First-principles data

| compound | space group | theory | magnetic moment [μB per atom] |
|---|---|---|---|
| Mo3S4 | R-3 | r2SCAN+rVV10 | 0.00 |
| Hf2Ni | C2/m | DFT-r2SCAN | 0.00 |
| LiCu3Ru2O6 | C2/m | DFT-r2SCAN | 0.00 |
| CoTcAs2O6 | C2/c | r2SCAN+U | 0.00 |
| MgHg15Cd16O32 | C2/m | r2SCANh | 0.00 |
| Mg7HgIn8Se16S4 | P3m1 | HSE06+D3 | 0.00 |
| MgCdTe2 | R3m | r2SCAN+rVV10 | 0.00 |
| Sr2Au3Cd5 | Cmc21 | r2SCAN+rVV10 | 0.00 |